Computed values

As₂IrMgSe₆ in Pca2₁ was studied in r2SCAN+rVV10, where its formation energy per atom equals -0.43 eV/atom. NiPd3Cu2 in P-3m1 was studied in DFT (PBEsol), where its mean atomic volume equals 12.9 Å3/atom. Cu₂F₆Fe in P2₁/c was studied in r2SCAN+U, where its formation energy per atom equals -2.08 eV/atom. Within r2SCAN meta-GGA, Ni4Pd4Te in I4/mmm is found to have a B0 of 160 GPa. Pb2ScOsO6 in R3 was studied in r2SCAN meta-GGA, where its D_calc equals 7.36 g cm⁻³, its formation energy with respect to competing phases equals 48 meV/atom and its cohesion energy equals 5.34 eV/atom. Co₃CrY₂ in R-3m was studied in DFT (PBEsol), where its modulus of rigidity (G) equals 52 GPa and its E equals 138 GPa. NiO₅SiTi in P2₁/m was studied in r2SCAN+U, where its computed minimum vertical gap between the valence and conduction bands equals 3.78 eV. Al₂IrOs₃Ta₂ in Pn-3m was studied in r2SCAN meta-GGA, where its mean atomic volume equals 14.9 Å3/atom. Within r2SCAN meta-GGA, a (201)-oriented surface of CoCrSi in Pnma is found to have a γ_surf of 2.50 J/m². Cu₂Ge₂Zn in P-3m1 was studied in r2SCAN meta-GGA, where its mean atomic volume equals 16.2 Å3/atom. A (001)-oriented surface of β-bismuth tantalate was studied in r2SCAN meta-GGA, where its γ_surf equals 0.74 J/m². ZnSc2S4 in Imma was studied in r2SCAN meta-GGA, where its mean atomic volume equals 20.7 Å3/atom. CaNdNi₆ in Pm was studied in r2SCAN meta-GGA, where its mean atomic volume equals 14.4 Å3/atom. Within r2SCAN meta-GGA, Na2Ga2Te3 in C2/m is found to have a B0 of 24 GPa. F₄NiV in Pmna was studied in r2SCAN+U, where its mean atomic volume equals 14.9 Å3/atom. Within r2SCAN meta-GGA, V5B2As in I4/mcm is found to have a net magnetic moment μ of 0.00 Bohr magnetons per atom. Within r2SCAN meta-GGA, CoZnGa in Pmmm is found to have a net magnetic moment μ of 0.00 Bohr magnetons per atom. FeNiSi₄ in P4/mmm was studied in r2SCAN meta-GGA, where its D_calc equals 4.93 g cm⁻³, its formation energy with respect to competing phases equals 29 meV/atom, its cohesion energy equals 4.95 eV/atom and its total density of states (TDOS) at EF equals 0.34 per eV per atom. Within r2SCAN+rVV10, MoO₇SbY in P2₁/m is found to have a net magnetic moment μ of 0.00 Bohr magnetons per atom. CuPt2ScO6 in P-1 was studied in r2SCAN meta-GGA, where its formation energy per atom equals -1.36 eV/atom. Al₂KO₆Sb in C2/m was studied in r2SCAN+rVV10, where its D_calc equals 4.05 g cm⁻³, its formation energy with respect to competing phases equals 27 meV/atom and its cohesion energy equals 5.41 eV/atom. Lu₂O₅Zn₂ in P2/m was studied in r2SCAN meta-GGA, where its net magnetic moment μ equals 0.00 Bohr magnetons per atom. Within r2SCAN meta-GGA, Fe₄Ge₂Tb in P4₂/mnm (remark: 4f moments left out) is found to have a largest atomic magnetic moment of 2.69 μ_B, a μ0M of 1.08 T, a magnitude of the spin polarisation P at the Fermi energy of 31 % and a FM stabilisation energy against the most favourable competing order of 40 meV per magnetic atom. chalcopyrite silver indium sulfide in I-42d was studied in r2SCANh, where its net magnetic moment μ equals 0.00 Bohr magnetons per atom. Within HSEsol, NbO₄Rh in P-42₁m is found to have a computed energy gap of 2.81 eV. KOsBeH7 in P4122 was studied in r2SCAN meta-GGA, where its mean atomic volume equals 11.0 Å3/atom. Li₂O₃Ta in C2 was studied in r2SCAN meta-GGA, where its net magnetic moment μ equals 0.00 Bohr magnetons per atom. Mn₄NbSc in R3m (double counting: fixed, bands: r2scan, kelvin: 600) was studied in r2SCAN+DMFT at 600 K with a fixed double counting, paramagnetic, where its paramagnetic DMFT band gap equals 0.0 eV, its max. long-lived local moment mz (DMFT, PM phase) equals 1.08 μ_B and its highest DMFT-calculated instantaneous local moment along the quantization axis equals 2.32 μ_B. Within r2SCAN meta-GGA, FeB-type thorium monosilicide (anion: Si) is found to have an energy change on hydrolysis to give SiH₄ of -2.78 eV per H₂O. A (10-10)-oriented surface of N₃SiTi₄ in P6₃/mmc was studied in r2SCAN meta-GGA, where its WF equals 3.22 eV. rubidium lead trichloride in P4/nmm was studied in r2SCAN+rVV10, where its D_calc equals 4.57 g cm⁻³, its formation energy with respect to competing phases equals 109 meV/atom and its cohesion energy equals 3.28 eV/atom. SrZrO3 in R-3c was studied in r2SCAN meta-GGA, where its D_calc equals 5.40 g cm⁻³, its formation energy with respect to competing phases equals 7 meV/atom and its cohesion energy equals 6.79 eV/atom. As measured, SrZrO3 (Pnma) has a density of 5.48 g/cm³.